- Cd-doped polar orthorhombic Hf$_{0.5}$Zr$_{0.5}$O$_2$ (Pca2₁) with Cd on 9.38% of cation sites and charge-compensating vacancies on 4.69% of O sites, no applied stress, random alloy modelled by one Zr$_{15}$Hf$_{14}$Cd$_3$O$_{61}$ SQS, single-domain, axis convention: 1 the longest axis, 3 parallel to P on the fluorite-referenced branch: r²SCAN (remark: not checked against measurements; the polar phase is strongly distorted; a more distorted form of the stress-free polar phase is lower) elastic constant C11 296 GPa, elastic constant C22 369 GPa, elastic constant C33 370 GPa, elastic constant C23 123 GPa, elastic constant C13 104 GPa, elastic constant C12 120 GPa